Simulation summary

## β-Si3N4(0001) with 6.0 × 10¹⁴ NH2/cm² and 6.0 × 10¹⁴ NH/cm², etch step (*N)SiF3 + HCl(g) + NH3(g) → *NH + NH3(g) + SiClF3(g) (HCl breaking the last Si-N back bond, with NH3 as the proton's relay; once the site has reacted with 2 HF), 1.50 nm² slab model
transition-state theory on rev-vdW-DF2//r²SCAN+rVV10 results
remark: r2SCAN+rVV10 missed its lab check on barriers; a higher saddle may lie on the way; a proton is already shared or passed in the adsorbed state; the products lie above the transition state
log10 of the rate constant of crossing the barrier in s⁻¹ (from the adsorbed state, 25 °C): -8.3
log10 of the rate constant of crossing the barrier in s⁻¹ (from the adsorbed state, 250 °C): 0.5
log10 of the rate constant of crossing the barrier in s⁻¹ (from the adsorbed state, 600 °C): 5.2

## α-cristobalite SiO2(101) with 4.9 single silanols per nm², reaction O-B(OEt)2* + H2O → O-B(OH)(OEt)* + EtOH (co-reactant's ligand exchange; following O-H* + B(OEt)3 → O-B(OEt)2* + EtOH; the grafted B is bonded to one O of the surface), 1.63 nm² cell
transition-state theory on HSE06-D3(BJ)//r²SCAN+rVV10 with a ωB97M-V cluster correction results
remark: r2SCAN+rVV10 missed its lab check on barriers; the products lie above the transition state
log10 of the rate constant of crossing the barrier in s⁻¹ (from the adsorbed state, 300 °C): 4.9
log10 of the rate constant of crossing the barrier in s⁻¹ (from the adsorbed state, 400 °C): 5.9